According to r2SCAN+D3(BJ), orthorhombic AsSI (arsenic sulfoiodide) (space group Pnma) (-1% biaxial strain in the (001) plane) has an a of 8.422 angstrom, a cell length b of 3.820 angstrom, a unit-cell parameter c of 10.11 angstrom, a mass density of 4.778 g/cm3, an average nearest-neighbor distance of 2.486 angstrom and a minimum first-shell coordination distance d_min of As of 2.266 angstrom.
At the MACE-MPA-0 (machine-learned potential) level, tetragonal HfZrTi2O8 (space group I-4m2) shows an E_form of -3.32 eV/atom.